Simulation summary

Crystal & Space group & System & Method & Remark & Smallest-magnitude principal value of the ⁶⁹Ga hyperfine tensor [MHz] & Intermediate-magnitude principal value of the ⁶⁹Ga hyperfine tensor [MHz] & Principal value of A(⁶⁹Ga) with the greatest magnitude [MHz] \\
\hline
IGZO & P2/m & hafnium–oxygen complex (Hf_In–O_i), Ga and Zn ordered in rows, charge +2, spin 1/2, on the In site with 6 O at a mean 2.19 Å, about Cs symmetry, nucleus: Ga with 5 O at 1.86 to 2.22 Å, 2.22 Å from the atom with the most spin & HSE & the isotropic part lacks core polarization & 0.44 & 0.81 & 2.08 \\
beta-Ga2O3 & C2/m & interstitial O next to interstitial O, charge -1, spin 1/2, about Ci symmetry, nucleus: Ga with 4 O at 1.84 to 1.88 Å, 2.48 Å from the atom with the most spin, mean of 2 alike & HSE & this charge is never the stable one; the isotropic part lacks core polarization & -8.18 & -10.7 & -10.9 \\
gallium(III) nitride & - & chromium-for-gallium substitution, charge 0, spin 3/2, about C1 symmetry, nucleus: Ga with 4 N at 1.95 Å, 3.2 Å from the atom with the most spin & HSE & the isotropic part lacks core polarization & 24.3 & 24.6 & 28.3 \\